First-principles data

Calculations on Al2 As1 Ga4 Sb5 [No. 1] with HSE yield a theoretical largest gap near E$_F$ of 0.602 eV and a theoretical energy of the lowest unoccupied state relative to the highest occupied state of 0.602 eV.
Calculations on the $\mathrm{Mo_{Ga}}$ defect (site 2 of 2) in γ-gallium monoselenide [No. 160] (sublattice concentration 1/14) with r²SCAN+D3(BJ) yield a ΔE$_{sub}$ of 3.10 eV.
Calculations on a (001)-oriented surface of In1 Ni8 Sn2 [No. 71] (10.9 Å thick layer) with r²SCAN yield a N(E) within ~0.2 eV of E$_F$ of 0.941 states/eV per atom.
With r²SCAN, we obtain for Ba1 Ge1 Pt1 Sr1 [No. 160] an E$_f$ of -0.78 eV per atom.
With vdW-DF-cx, we obtain for a (001)-oriented surface of Ge2 Hf2 Nb1 Ta1 [No. 71] (22.0 Å thick layer) (remark: doubtful: it includes the strain energy of another functional's geometry) a surface energy σ of 2.10 J m⁻².
With HSE, we obtain for Bi substituting for Y in A-type Y2O3 [P-3m1] (1 in 12) an a-axis length of 3.660 angstrom, a lattice parameter c of 5.869 angstrom, a ⟨d⟩ from the doped site to its 7 NNs of 2.474 angstrom and a change in cell volume per atom of 1.387 %.
With r²SCAN, we obtain for Co3 Ni1 Si4 Yb2 [No. 21] a N(E) within ~0.4 eV of E$_F$ of 0.510 states/eV per atom and an E$_{mix}$ (ref. YbNi$_2$Si$_2$ and YbCo$_2$Si$_2$, both I4/mmm) of 8.784 meV per atom.
With HSE, we obtain for YbNbO$_4$ (ytterbium orthoniobate) [No. 141] a single-crystal elastic constant C44 of 13.83 GPa, a Poisson's ratio ν$_H$ in the Hill approximation of 0.391, a longitudinal acoustic velocity (polycrystalline average) of 5.418 km/s, a transverse acoustic velocity v$_T$ in polycrystalline form of 2.296 km/s and a Debye characteristic temperature from elastic data of 321.5 K.
With GGA-PBEsol, we obtain for a (0001)-oriented surface of Mn1 Ni3 [No. 194] (4.0 Å thick layer) (remark: doubtful) a N(E) within ~0.2 eV of E$_F$ of 1.223 states/eV per atom and a spin polarisation of the electronic states near the Fermi level of -44.63 %.
Calculations on the $\mathrm{Si_{P}}$ defect (site 1 of 2) in Ga4 N1 P3 [No. 25] (sublattice concentration 1/12) with r²SCAN+SOC yield a theoretical energy of the lowest unoccupied state relative to the highest occupied state of 0.000 eV.
With LDA, we obtain for the neutral $\mathrm{Ca_{Sn}}$ defect (site 3 of 3) in Ca2 Ir1 Sn8 [No. 123] (33-atom supercell, elemental reference states) (remark: doubtful: it includes the strain energy of another functional's geometry) a formation energy E$_f$ of -1.02 eV.
With HSE, we obtain for the neutral $\mathrm{V_{Al}}$ defect in D019 titanium trialuminide (48-atom supercell) a N(E) within ~0.4 eV of E$_F$ of 0.360 states/eV per atom.
Calculations on the $\mathrm{P_{C}}$ defect (next to 3 Mo and 1 Si) in C3 Mo1 Si2 [No. 186] (sublattice concentration 1/24) with LDA yield a N(E) within ~0.4 eV of E$_F$ of 0.324 states/eV per atom.
With MACE-MPA-0 (machine-learned potential), we obtain for a (110)-oriented surface of Fe1 Pd4 [No. 87] (8.6 Å thick layer) a surface energy σ of 1.72 J m⁻².
With PET-OMAD-S (machine-learned potential), we obtain for the neutral $\mathrm{B_{i}}$ defect in As1 B2 Nb5 [No. 69] (32-atom supercell, elemental reference states) a formation energy E$_f$ of 1.70 eV.
With GGA-PBEsol, we obtain for a neutral Al vacancy (next to 4 P) in Al4P3As [Pmm2] (32-atom cell) (remark: doubtful: the moment doesn't fit the electron count, so bands are partly filled on this k-mesh) a total spin moment m$_s$ of the cell of 1.888 Bohr magnetons and a largest local magnetic moment (spin contribution) of 0.226 Bohr magnetons.